Computed values

Task: estimate the r²SCAN result for intermetallic Sr<sub>3</sub>PtSn<sub>3</sub> (C2/m).
Answer: electronic DOS at the Fermi energy 0.33 per eV per atom

Task: estimate the r²SCAN result for ZnTi<sub>4</sub>N<sub>2</sub>S (P-6m2).
Answer: interband contribution to ε<sub>2</sub> at 0.5 eV 59, interband contribution to ε<sub>2</sub> at 0.75 eV 49, interband contribution to ε<sub>2</sub> at 1 eV 45, interband contribution to ε<sub>2</sub> at 1.25 eV 34, interband contribution to ε<sub>2</sub> at 1.5 eV 27 and interband contribution to ε<sub>2</sub> at 2 eV 19